First-principles data

InGaAl3As5 (space group R3m), (11-20) surface, 4.1 Å thick by PW91 -> E_vac − E_VBM 5.41 eV